Computed values

K4Sn4As2SbP in Cm by r2SCAN → E_f -0.5 eV per atom
tetragonal Ru2Ni9As in P4/mmm, #123 by PBEsol → E_f 0.0 eV per atom
monoclinic La2CoAg in P21/m, #11 by PET-OMat-S (machine-learned potential) (remark: doubtful: it relaxed to a cell whose proportions differ from the given one's by over 8%) → E_f -0.2 eV per atom
monoclinic FeNi5 in C2/m, #12 by MACE-MPA-0 (machine-learned potential) → E_f 0.0 eV per atom
tetragonal LiGaSe2 in P4/nmm, #129, Pccm order with 0% unlike pairs by rev-vdW-DF2 → E_f -0.5 eV per atom
tetragonal NaNbO3 in P4mm, #99 by rSCAN (remark: doubtful: it includes the strain energy of another functional's geometry) → E_f -2.8 eV per atom; vs observed: NaNbO3 (rhombic, Pbcm): formation enthalpy = -1325 kJ/mol, or -2.747 eV/atom (298 K)
monoclinic Nb2Mo5 in C2/m, #12 by HSE06 → E_f -0.1 eV per atom
monoclinic Mn3Fe2IrSi6 in C2/m, #12 by SevenNet-0 (machine-learned potential) → E_f -0.4 eV per atom
tetragonal Hf5Se4 in I4/m, #87 by r2SCAN → E_f -1.1 eV per atom
trigonal CaMgAg2Al2 in P-3m1, #164 by r2SCAN → E_f -0.2 eV per atom
tetragonal ScRuC2 in P4/nmm, #129 by PET-OMat-S (machine-learned potential) → E_f -0.1 eV per atom
rhombohedral CdAlPS in R3m, #160 by HSE06 → E_f -0.7 eV per atom
2H-NbS2, started as trigonal prismatic (2H) by r2SCAN (remark: doubtful: it includes the strain energy of another functional's geometry) → E_f -1.2 eV per atom; vs observed: NbS2 (phase not stated): formation enthalpy = -356 kJ/mol (298.15 K)
Ni3GeTe4 in I-42m by HSE06 → E_f -0.1 eV per atom
monoclinic P2Te3 in C2/m, #12 by HSE06+D3(BJ) (remark: doubtful: it includes the strain energy of another functional's geometry) → E_f 0.2 eV per atom
hexagonal U2Ni3Al in P63/mmc, #194 by SevenNet-0 (machine-learned potential) → E_f -0.3 eV per atom
tetragonal V2AuAl in I4/mmm, #139 by RPA@r²SCAN → E_f -0.3 eV per atom
GaAs5Se6Te3 in P3m1 by r²SCAN+D3(BJ) → E_f -0.1 eV per atom
rhombohedral KInI3 in R-3, #148 by LDA → E_f -1.3 eV per atom
tetragonal MgCo2Ge in P4/mmm, #123 by MACE-MPA-0 (machine-learned potential) → E_f -0.1 eV per atom
tetragonal TiCoNiAl in P4222, #93 by LDA (remark: doubtful: it includes the strain energy of another functional's geometry) → E_f -0.6 eV per atom
orthorhombic ordered Sn0.5Ge0.5Se in Imma, #74 by PBEsol → E_f -0.3 eV per atom
tetragonal Ti3NbNi2 in P4/mmm, #123 by PBEsol → E_f -0.2 eV per atom
monoclinic Cr2NbVO8 in P2/m, #10 by PBEsol → E_f -2.3 eV per atom